DFT results

Sr2SiS4 (space group P21/m) by an optimally tuned hybrid (PBE-based, with a spin-orbit correction) => theoretical excess of the least direct gap over the band gap, by the optimally tuned hybrid 0.21 eV
CsLuS2 (space group P63/mmc) by an optimally tuned hybrid (PBE-based, with a spin-orbit correction) => theoretical excess of the least direct gap over the band gap, by the optimally tuned hybrid 0.79 eV
spinel ZnGa2O4 by an optimally tuned hybrid (PBE-based, with a spin-orbit correction) => theoretical excess of the least direct gap over the band gap, by the optimally tuned hybrid 0.20 eV
CaF2·6H2O (space group P321) by an optimally tuned hybrid (PBE-based) => theoretical excess of the least direct gap over the band gap, by the optimally tuned hybrid 0.00 eV, tuned share of exact exchange at short range 43.9 %, spread of the Wannier function that it's tuned on 0.94 Å²
CdInAlSe4 (space group I-4) by an optimally tuned hybrid (PBE-based, with a spin-orbit correction) => theoretical excess of the least direct gap over the band gap, by the optimally tuned hybrid 0.00 eV
KY2CuS4 (space group Cmcm) by an optimally tuned hybrid (PBE-based, with a spin-orbit correction) => theoretical excess of the least direct gap over the band gap, by the optimally tuned hybrid 0.15 eV
chalcopyrite CuAlS2 by an optimally tuned hybrid (PBE-based, with a spin-orbit correction) => theoretical excess of the least direct gap over the band gap, by the optimally tuned hybrid 0.00 eV
Cu3PS4 (space group Pmn21) by an optimally tuned hybrid (PBE-based, with a spin-orbit correction) => theoretical excess of the least direct gap over the band gap, by the optimally tuned hybrid 0.12 eV
beta-CaAlF5 by an optimally tuned hybrid (PBE-based) => theoretical excess of the least direct gap over the band gap, by the optimally tuned hybrid 0.00 eV, tuned share of exact exchange at short range 48.9 %, spread of the Wannier function that it's tuned on 0.55 Å²
Cs2AgBiI6 (space group P-3m1) by an optimally tuned hybrid (PBE-based, with a spin-orbit correction) => theoretical excess of the least direct gap over the band gap, by the optimally tuned hybrid 0.00 eV
K2MgH4 (space group I4/mmm) by an optimally tuned hybrid (PBE-based) => theoretical excess of the least direct gap over the band gap, by the optimally tuned hybrid 0.42 eV, tuned share of exact exchange at short range 44.2 %, spread of the Wannier function that it's tuned on 1.69 Å²
Rb3KNa2P2 (space group P3m1) by an optimally tuned hybrid (PBE-based, with a spin-orbit correction) => theoretical excess of the least direct gap over the band gap, by the optimally tuned hybrid 0.00 eV
La2MgTiO6 (space group R-3) by an optimally tuned hybrid (PBE-based, with a spin-orbit correction) => theoretical excess of the least direct gap over the band gap, by the optimally tuned hybrid 0.05 eV
AgReO4 (space group I41/a) by an optimally tuned hybrid (PBE-based, with a spin-orbit correction) => theoretical excess of the least direct gap over the band gap, by the optimally tuned hybrid 0.13 eV
Cs2NaInF6 (space group Fm-3m) by an optimally tuned hybrid (PBE-based, with a spin-orbit correction) => theoretical excess of the least direct gap over the band gap, by the optimally tuned hybrid 0.00 eV
Ba2LuTaO6 (space group Fm-3m) by an optimally tuned hybrid (PBE-based, with a spin-orbit correction) => theoretical excess of the least direct gap over the band gap, by the optimally tuned hybrid 0.00 eV
CsNa3TiS4 (space group P-43m) by an optimally tuned hybrid (PBE-based, with a spin-orbit correction) => theoretical excess of the least direct gap over the band gap, by the optimally tuned hybrid 0.22 eV
LiNdO2 (space group Pmmn), permittivity: PBEsol by an optimally tuned hybrid (PBE-based, from PBEsol's permittivity) (remark: 4f levels left out) => theoretical excess of the least direct gap over the band gap, by the optimally tuned hybrid 0.24 eV, tuned share of exact exchange at short range 29.0 %, spread of the Wannier function that it's tuned on 1.06 Å²
LaOSe (space group Cmce) by an optimally tuned hybrid (PBE-based, with a spin-orbit correction) => theoretical excess of the least direct gap over the band gap, by the optimally tuned hybrid 0.90 eV
B2SeS (space group R3m) by an optimally tuned hybrid (PBE-based, with a spin-orbit correction) => theoretical excess of the least direct gap over the band gap, by the optimally tuned hybrid 1.28 eV
TlCl (space group P213) by an optimally tuned hybrid (PBE-based, with a spin-orbit correction) => theoretical excess of the least direct gap over the band gap, by the optimally tuned hybrid 0.10 eV
Ba3Au2O6 (space group C2/m) by an optimally tuned hybrid (PBE-based, with a spin-orbit correction) => theoretical excess of the least direct gap over the band gap, by the optimally tuned hybrid 0.00 eV
Li2SrSnSe4 (space group I-42m) by an optimally tuned hybrid (PBE-based, with a spin-orbit correction) => theoretical excess of the least direct gap over the band gap, by the optimally tuned hybrid 0.00 eV
SrB2O3F2 (space group P21) by an optimally tuned hybrid (PBE-based, with a spin-orbit correction) => theoretical excess of the least direct gap over the band gap, by the optimally tuned hybrid 0.56 eV
rutile TiO2 by an optimally tuned hybrid (PBE-based) => theoretical excess of the least direct gap over the band gap, by the optimally tuned hybrid 0.00 eV, tuned share of exact exchange at short range 19.9 %, spread of the Wannier function that it's tuned on 1.16 Å²
CsSc(SO4)2 (space group P-3) by an optimally tuned hybrid (PBE-based, with a spin-orbit correction) => theoretical excess of the least direct gap over the band gap, by the optimally tuned hybrid 0.05 eV
SrAlSiN3 (space group P21) by an optimally tuned hybrid (PBE-based, with a spin-orbit correction) => theoretical excess of the least direct gap over the band gap, by the optimally tuned hybrid 0.14 eV
KPbF3 (space group R3c) by an optimally tuned hybrid (PBE-based, with a spin-orbit correction) => theoretical excess of the least direct gap over the band gap, by the optimally tuned hybrid 0.16 eV
SrTi2O5 (space group Pmmn) by an optimally tuned hybrid (PBE-based, with a spin-orbit correction) => theoretical excess of the least direct gap over the band gap, by the optimally tuned hybrid 0.00 eV
Na2BaSi2O6 (space group P21) by an optimally tuned hybrid (PBE-based, with a spin-orbit correction) => theoretical excess of the least direct gap over the band gap, by the optimally tuned hybrid 0.00 eV
NaNbO2F2 (space group P21/c) by an optimally tuned hybrid (PBE-based, with a spin-orbit correction) => theoretical excess of the least direct gap over the band gap, by the optimally tuned hybrid 0.12 eV
MgAlSiN3 (space group P21) by an optimally tuned hybrid (PBE-based) => theoretical excess of the least direct gap over the band gap, by the optimally tuned hybrid 0.26 eV, tuned share of exact exchange at short range 29.0 %, spread of the Wannier function that it's tuned on 1.36 Å²